Simulation summary

[r2SCAN on HSE06 geometries] β-Si₃N₄, O–C complex (ON–CSi), charge 0, spin 1/2, on the N site with 3 Si at a mean 1.73 Å, about Cs symmetry, nucleus: Si with 4 N at 1.72 to 1.76 Å, 2.72 Å from the atom with the most spin, mean of 2 alike: net spin on the atom (in its Voronoi cell) = 0.011 electrons
[DD-PBE0 on HSE06 geometries] monoclinic HfZrO₄ (space group Pc), Zr vacancy defect (VZr), polar orthorhombic phase, Hf and Zr in alternate (001) planes, charge -3, spin 1/2, about C1 symmetry, nucleus: Hf with 7 O at 2.01 to 2.28 Å, 2.12 Å from the atom with the most spin (remark: this charge is never the stable one): net spin on the atom (in its Voronoi cell) = -0.009 electrons
[DD-PBE0 on HSE06 geometries] monoclinic HfO2 (space group P21/c), N on O's site next to N on O's site, charge +2, spin 1, on the O site with 3 Hf at a mean 2.08 Å and the O site with 3 Hf at a mean 2.08 Å, about C1 symmetry, nucleus: Hf with 6 O at 2.06 to 2.22 Å and 1 N at 2.26 Å, 2.26 Å from the atom with the most spin: net spin on the atom (in its Voronoi cell) = 0.033 electrons
[r2SCAN on HSE06 geometries] diamond cubic Si (space group Fd-3m), interstitial Mn, charge +1, spin 2, about C3v symmetry, nucleus: Si with 4 Si at 2.35 to 2.36 Å, 4.53 Å from the atom with the most spin, mean of 6 alike: net spin on the atom (in its Voronoi cell) = 0.004 electrons
[DD-PBE0 on HSE06 geometries] alpha-quartz SiO2 (space group P3221), F on O's site next to a vacancy of Si, charge 0, spin 1/2, about C1 symmetry, nucleus: Si with 4 O at 1.61 to 1.65 Å, 1.65 Å from the atom with the most spin: net spin on the atom (in its Voronoi cell) = -0.002 electrons
[DD-PBE0 on HSE06 geometries] zinc-blende SiGe, vacancy–P complex (VSi–PGe), an ordered alloy, charge 0, spin 1/2, about Cs symmetry, nucleus: Si with 4 Ge at 2.40 Å, 6.08 Å from the atom with the most spin: net spin on the atom (in its Voronoi cell) = 0.017 electrons
[r2SCAN on HSE06 geometries] alpha-Al2O3 (space group R-3c), C on Al's site next to N on O's site, charge -1, spin 1/2, about C1 symmetry, nucleus: C with 1 N at 1.38 Å and 2 O at 1.44 Å, part of the defect and with the most spin (remark: this charge is never the stable one): net spin on the atom (in its Voronoi cell) = 0.654 electrons
[HSE06] monoclinic InGaZnO₄ (space group P2/m), Sn–N complex (SnGa–NO), Ga and Zn ordered in rows, charge +1, spin 1/2, on the O site with 2 Ga and 2 Zn at a mean 2.03 Å, about C1 symmetry, nucleus: Sn with 4 O at 1.96 to 2.14 Å and 1 N at 2.03 Å, part of the defect, 2.03 Å from the atom with the most spin: net spin on the atom (in its Voronoi cell) = -0.007 electrons, net s spin on the atom (in its PAW sphere) = -0.008 electrons, net p spin on the atom (in its PAW sphere) = -0.010 electrons, net d spin on the atom (in its PAW sphere) = 0.004 electrons, net f spin on the atom (in its PAW sphere) = 0.006 electrons
[PBEsol on HSE06 geometries] rutile SnO2 (space group P42/mnm), Al on Sn's site, charge +1, spin 1, about C1 symmetry, nucleus: Sn with 6 O at 2.03 to 2.25 Å, 2.25 Å from the atom with the most spin, mean of 2 alike (remark: not a gapped ground state in this method): net spin on the atom (in its Voronoi cell) = -0.005 electrons
[r2SCAN on HSE06 geometries] 4H-SiC, O–B complex (Oᵢ–B_C), 4H polytype, charge +2, spin 1/2, on the quasi-cubic site of C, about Cs symmetry, nucleus: C with 4 Si at 1.84 to 1.90 Å, 2.81 Å from the atom with the most spin, mean of 2 alike: net spin on the atom (in its Voronoi cell) = 0.047 electrons
[HSE06] tetragonal HfSiO₄ (space group I4₁/amd), Al replacing Si (AlSi), charge +1, spin 1, about C2 symmetry, nucleus: Hf with 8 O at 2.05 to 2.29 Å, 2.19 Å from the atom with the most spin, mean of 2 alike (remark: a lower, rearranged state exists): net spin on the atom (in its Voronoi cell) = -0.010 electrons, net p spin on the atom (in its PAW sphere) = -0.001 electrons, net d spin on the atom (in its PAW sphere) = -0.010 electrons
[HSE06] sinoite (Si₂N₂O), Cu replacing Si (CuSi), charge -1, spin 1, about C1 symmetry, nucleus: Cu with 1 O at 1.82 Å and 3 N at 1.87 to 1.91 Å, part of the defect and with the most spin: net spin on the atom (in its Voronoi cell) = 0.990 electrons, net s spin on the atom (in its PAW sphere) = -0.004 electrons, net p spin on the atom (in its PAW sphere) = 0.027 electrons, net d spin on the atom (in its PAW sphere) = 0.938 electrons
[HSE06] wurtzite GaN, vacancy–Al complex (VGa–AlGa), charge 0, spin 3/2, about Cs symmetry, nucleus: Ga with 4 N at 1.91 to 1.96 Å, 3.83 Å from the atom with the most spin, mean of 2 alike: net spin on the atom (in its Voronoi cell) = -0.005 electrons, net s spin on the atom (in its PAW sphere) = -0.005 electrons, net p spin on the atom (in its PAW sphere) = -0.008 electrons, net d spin on the atom (in its PAW sphere) = 0.008 electrons